First-principles data

Crystal, Space group, System, Method, Remark, Result
β′-molybdenum(VI) oxide, -, Cu interstitial, r²SCAN, -, excess volume of the cell with one added Cu atom over the pristine cell -19.0 Å3; total magnetic moment of the cell with one extra Cu atom relative to the pristine cell 0.00 Bohr magnetons
ordered Mg0.5Cd0.5Te0.5Se0.5, R3m, Cu interstitial, r2SCAN+rVV10, -, excess volume of the cell with one added Cu atom over the pristine cell 9.6 Å3; total magnetic moment of the cell with one extra Cu atom relative to the pristine cell 0.00 Bohr magnetons
MgHfSe3, R-3, Cu interstitial, r2SCAN+rVV10, -, excess volume of the cell with one added Cu atom over the pristine cell 3.7 Å3; total magnetic moment of the cell with one extra Cu atom relative to the pristine cell 0.00 Bohr magnetons
Li3In17N18, Pm, interstitial Cu, r²SCAN, -, excess volume of the cell with one added Cu atom over the pristine cell 11.3 Å3; total magnetic moment of the cell with one extra Cu atom relative to the pristine cell 0.00 Bohr magnetons
Mg5Re2N8, Pm, Cu interstitial, r²SCAN, with one Mg atom pushed out of its site, excess volume of the cell with one added Cu atom over the pristine cell -3.6 Å3
Cd2SnSe4, I-4, Cu interstitial, r2SCAN+rVV10, -, excess volume of the cell with one added Cu atom over the pristine cell 20.6 Å3; total magnetic moment of the cell with one extra Cu atom relative to the pristine cell 0.00 Bohr magnetons
Nb2Mo2O11, P2_1/c, Cu interstitial, r²SCAN, -, excess volume of the cell with one added Cu atom over the pristine cell 3.9 Å3; total magnetic moment of the cell with one extra Cu atom relative to the pristine cell 0.00 Bohr magnetons
Li6Zn3Ga2WS12, P222, Cu interstitial, r²SCAN, -, excess volume of the cell with one added Cu atom over the pristine cell 0.9 Å3; total magnetic moment of the cell with one extra Cu atom relative to the pristine cell 1 Bohr magnetons
Li2Zn5TiS8, P-4, Cu interstitial, r²SCAN, with one Li atom pushed out of its site, excess volume of the cell with one added Cu atom over the pristine cell 1.6 Å3
ordered Rb3.5Li0.5Hf11Te24, P1, Cu interstitial, r2SCAN+rVV10, -, excess volume of the cell with one added Cu atom over the pristine cell -2.3 Å3; total magnetic moment of the cell with one extra Cu atom relative to the pristine cell 0.00 Bohr magnetons
Mg5Sc10Zr2Te21Se3, P3m1, Cu interstitial, r2SCAN+rVV10, in a cell of 41 atoms, excess volume of the cell with one added Cu atom over the pristine cell -2.5 Å3
Ca2Pb3O8, C2/m, Cu interstitial, r²SCAN, -, excess volume of the cell with one added Cu atom over the pristine cell 12.2 Å3; total magnetic moment of the cell with one extra Cu atom relative to the pristine cell 0.00 Bohr magnetons